Computed values

r2SCAN gives MgHgIrCu3 (R3m) a mass per unit volume of 11.38 g/cm^3, an average nearest-neighbor distance ⟨d$_{NN}$⟩ of 2.595 Å, a mean separation ⟨d⟩ between magnesium and its 16 closest neighbors of 2.972 Å and a mean separation ⟨d⟩ between mercury and its 16 closest neighbors of 2.973 Å. rVV10 predicts that Ge2STeSe2 (Cm) has a mass per unit volume of 4.210 g/cm^3, an average nearest-neighbor distance ⟨d$_{NN}$⟩ of 2.397 Å, a lattice parameter a of 11.12 Å, a b lattice parameter of 6.250 Å, a lattice parameter c of 6.179 Å and an angle between the a and c axes of the conventional cell of 121.8 degrees. r2SCAN gives Ca2NiPt3 (R-3m) a mass per unit volume of 11.34 g/cm^3, an average nearest-neighbor distance ⟨d$_{NN}$⟩ of 2.743 Å, a lattice parameter a of 5.428 Å, a lattice parameter c of 12.47 Å and an average distance from the Ni site to its 6 nearest neighbors of 2.603 Å. r2SCAN predicts that KGeAs (P6$_{3}$mc) has a mass per unit volume of 3.793 g/cm^3, an average nearest-neighbor distance ⟨d$_{NN}$⟩ of 2.802 Å, a lattice parameter a of 3.892 Å, a lattice parameter c of 12.46 Å and an average distance from the As site to its 3 nearest neighbors of 2.546 Å. r2SCAN predicts that CaAl2As2 (R-3m) has a mass per unit volume of 3.478 g/cm^3, an average nearest-neighbor distance ⟨d$_{NN}$⟩ of 2.615 Å, a lattice parameter a of 3.977 Å, a lattice parameter c of 25.50 Å and an average distance from the Al site to its 4 nearest neighbors of 2.530 Å. r2SCAN gives iron platinum oxide (FePtO$_{3}$) (R$\bar{3}$) (remark: not the ground state) a mass per unit volume of 9.115 g/cm^3, an average nearest-neighbor distance ⟨d$_{NN}$⟩ of 2.001 Å, a lattice parameter a of 5.219 Å, a lattice parameter c of 13.85 Å and an average distance from the Fe site to its 6 nearest neighbors of 2.091 Å. r2SCAN predicts that strontium stannate (R$\bar{3}$) has a mass per unit volume of 5.708 g/cm^3, an average nearest-neighbor distance ⟨d$_{NN}$⟩ of 2.144 Å, a lattice parameter a of 5.621 Å, a lattice parameter c of 16.22 Å and an average distance from the Sr site to its 6 nearest neighbors of 2.537 Å. In experiments on SrSnO3 (orthorhombic, Pnma), the density is 6.56 g/cm³ (powder, X-ray density). r2SCAN predicts that lanthanum yttrium phosphide (LaYP$_{2}$) (P4/mmm) has a mass per unit volume of 4.717 g/cm^3, an average nearest-neighbor distance ⟨d$_{NN}$⟩ of 2.940 Å, a mean separation ⟨d⟩ between lanthanum and its 6 closest neighbors of 2.944 Å and a mean separation ⟨d⟩ between yttrium and its 6 closest neighbors of 2.944 Å. r2SCAN predicts that In3GaP4 (P3m1) has a mass per unit volume of 4.581 g/cm^3, an average nearest-neighbor distance ⟨d$_{NN}$⟩ of 2.481 Å, a lattice parameter a of 4.087 Å, a lattice parameter c of 13.49 Å and an average distance from the P site to its 4 nearest neighbors of 2.512 Å. r2SCAN predicts that Au3Ge (Pm-3m) has a mass per unit volume of 15.44 g/cm^3, an average nearest-neighbor distance ⟨d$_{NN}$⟩ of 2.933 Å, a lattice parameter a of 4.148 Å and an average distance from the Au site to its 12 nearest neighbors of 2.933 Å. HSE06 predicts that Cs4KNaAt6 (C2/m) has a mass per unit volume of 4.573 g/cm^3, an average nearest-neighbor distance ⟨d$_{NN}$⟩ of 3.740 Å, a lattice parameter a of 28.40 Å, a b lattice parameter of 5.379 Å, a lattice parameter c of 9.323 Å and an angle between the a and c axes of the conventional cell of 109.1 degrees. r2SCAN predicts that beryllium zinc selenide (Be$_{4}$ZnSe$_{5}$) (R3m) has a mass per unit volume of 4.506 g/cm^3, an average nearest-neighbor distance ⟨d$_{NN}$⟩ of 2.247 Å, a lattice parameter a of 3.721 Å, a lattice parameter c of 45.76 Å and an average distance from the Be site to its 4 nearest neighbors of 2.258 Å. PBEsol predicts that intermetallic MnRh (Pmma) has a mass per unit volume of 10.56 g/cm^3, an average nearest-neighbor distance ⟨d$_{NN}$⟩ of 2.555 Å, a lattice parameter a of 4.149 Å, a b lattice parameter of 2.659 Å, a lattice parameter c of 4.500 Å and an average distance from the Rh site to its 12 nearest neighbors of 2.605 Å. r2SCAN predicts that cesium lithium selenide (CsLiSe) (P4/nmm) has a mass per unit volume of 4.161 g/cm^3, an average nearest-neighbor distance ⟨d$_{NN}$⟩ of 2.989 Å, a lattice parameter a of 4.680 Å, a lattice parameter c of 7.972 Å and an average distance from the Cs site to its 9 nearest neighbors of 3.632 Å. rVV10 gives hafnium ditelluride (I4/mmm) a mass per unit volume of 8.825 g/cm^3, an average nearest-neighbor distance ⟨d$_{NN}$⟩ of 3.037 Å, a lattice parameter a of 4.414 Å, a lattice parameter c of 16.75 Å and an average distance from the Hf site to its 5 nearest neighbors of 3.110 Å. r2SCAN predicts that tungsten mononitride (P$\bar{6}$2m) has a mass per unit volume of 15.09 g/cm^3, an average nearest-neighbor distance ⟨d$_{NN}$⟩ of 2.026 Å, a lattice parameter a of 5.084 Å, a lattice parameter c of 2.918 Å and an avg. 1NN shell distance (W site) of 2.112 Å. Experiment gives WN (hexagonal, P-6m2) a density of 15940 kg/m³, or 15.94 g/cm³. r²SCAN+rVV10 gives quicklime a mass per unit volume of 3.410 g/cm^3, an average nearest-neighbor distance ⟨d$_{NN}$⟩ of 2.390 Å, a lattice parameter a of 4.780 Å and an average distance from the Ca site to its 4 nearest neighbors of 2.390 Å. In the lab, it shows a density of 3.4 g/cm³ (lime, cubic) and a = 4.8 Å (cF8). r2SCAN predicts that intermetallic LuZr$_{3}$ (P$\bar{6}$m2) has a mass per unit volume of 7.580 g/cm^3, an average nearest-neighbor distance ⟨d$_{NN}$⟩ of 3.193 Å, a lattice parameter a of 3.304 Å, a lattice parameter c of 10.40 Å and an average distance from the Lu site to its 12 nearest neighbors of 3.296 Å. r2SCAN gives NaLiBF5 (C2/c) a mass per unit volume of 2.485 g/cm^3, an average nearest-neighbor distance ⟨d$_{NN}$⟩ of 1.617 Å, a b lattice parameter of 7.807 Å, a lattice parameter c of 6.872 Å, an angle between the a and c axes of the conventional cell of 121.0 degrees and a mean separation ⟨d⟩ between sodium and its 6 closest neighbors of 2.279 Å. r2SCAN predicts that Ti2TaNi (P4/mmm) has a mass per unit volume of 8.986 g/cm^3, an average nearest-neighbor distance ⟨d$_{NN}$⟩ of 2.677 Å, a lattice parameter a of 2.928 Å, a lattice parameter c of 7.230 Å and an average distance from the Ta site to its 14 nearest neighbors of 3.015 Å. r2SCAN gives AgAuCuTaTe$_{4}$ (P222) a mass per unit volume of 7.308 g/cm^3, an average nearest-neighbor distance ⟨d$_{NN}$⟩ of 2.632 Å, a lattice parameter a of 6.055 Å, a b lattice parameter of 6.188 Å, a lattice parameter c of 6.427 Å and an average distance from the Ta site to its 10 nearest neighbors of 2.941 Å. r2SCAN predicts that intermetallic Sr$_{2}$Ni$_{2}$In$_{3}$Sn$_{3}$ (C2) has a mass per unit volume of 6.756 g/cm^3, an average nearest-neighbor distance ⟨d$_{NN}$⟩ of 2.701 Å, a lattice parameter a of 6.615 Å, a b lattice parameter of 11.13 Å, a lattice parameter c of 6.631 Å and an angle between the a and c axes of the conventional cell of 91.13 degrees. r2SCAN predicts that mercury zinc telluride (HgZnTe$_{2}$) (I$\bar{4}$2d) has a mass per unit volume of 6.812 g/cm^3, an average nearest-neighbor distance ⟨d$_{NN}$⟩ of 2.699 Å, a lattice parameter a of 6.352 Å, a lattice parameter c of 12.60 Å and an average distance from the Hg site to its 4 nearest neighbors of 2.840 Å. PBEsol gives VCrO2 (R-3m) (remark: not the ground state) a mass per unit volume of 5.551 g/cm^3, an average nearest-neighbor distance ⟨d$_{NN}$⟩ of 1.918 Å, a lattice parameter a of 2.749 Å, a lattice parameter c of 18.50 Å and an average distance from the Cr site to its 2 nearest neighbors of 1.896 Å.